ZrS2I2 (P-1) by r2SCAN+D3(BJ) -> CBM effective mass 1.96 m_e
Ba5SrO6 (C2/m) by PBEsol (remark: doubtful) -> CBM effective mass 0.50 m_e
Pb6Te3Se2S (Pmm2) by r2SCAN (remark: doubtful) -> CBM effective mass 0.18 m_e
SrAu2SiTe3Se (P1) by LDA -> CBM effective mass 0.47 m_e